* SnSi5 (Cmc21), In substituting for Si (site 2 of 5), 1 in 30: r²SCAN substitution energy 0.7 eV
* TaSnSSe3 (P3m1), Cl substituting for S, 1 in 4: rev-vdW-DF2 substitution energy -0.5 eV
* YRh4B4 (P42/nmc), C substituting for B, 1 in 16: HSE06 substitution energy 1.9 eV
* Cr23C6 (Fm-3m), W substituting for Cr (12-fold site), 1 in 23: MACE-MPA-0 (machine-learned potential) substitution energy 1.1 eV
* triclinic indium gallium aluminum arsenide InGa3Al2As6 (P1), Sn_In defect, 1-in-4 replacement: AM05 (remark: doubtful: it includes the strain energy of another functional's geometry) substitution energy 0.8 eV
* Lu2FeS4 (Fd-3m), Se substituting for S, 1 in 16: GGA-PBEsol substitution energy 0.5 eV
* rhombohedral intermetallic Sr3Au2 (R-3), Ga_Au defect, 1-in-12 replacement: HSE06 substitution energy 1.0 eV
* cubic intermetallic CePt2 (Fd-3m), Ni_Pt defect, 1-in-16 replacement: r²SCAN (remark: doubtful: it includes the strain energy of another functional's geometry) substitution energy 1.0 eV